{"formula": "germanium-I", "case": "P–vacancy pair (E center) (P_{Ge}–Va_{Ge}), at the measured lattice, charge -2, spin 1/2, about Cs symmetry, nucleus: Ge with 3 Ge at 2.48 to 2.53 Å, with the most spin, mean of 2 alike", "xc": "PBEsol on HSE06 geometries", "remark": "probably depends on the cell's size; sensitive to the k-mesh; the isotropic part lacks core polarization", "isotropic hyperfine coupling A_iso of the ⁷³Ge nucleus [MHz]": -124, "⁷³Ge anisotropic hf coupling A_aniso (A∥ = A_iso + 2A_aniso) [MHz]": -4.08}
{"formula": "rutile germania", "case": "Mn at the Ge position (Mn_{Ge}), charge 0, spin 3/2, about D2h symmetry, nucleus: Ge with 6 O at 1.87 to 1.91 Å, 3.43 Å from the atom with the most spin, mean of 4 alike", "xc": "DFT-HSE06", "remark": "the isotropic part lacks core polarization", "isotropic hyperfine coupling A_iso of the ⁷³Ge nucleus [MHz]": -0.90, "⁷³Ge anisotropic hf coupling A_aniso (A∥ = A_iso + 2A_aniso) [MHz]": -0.09}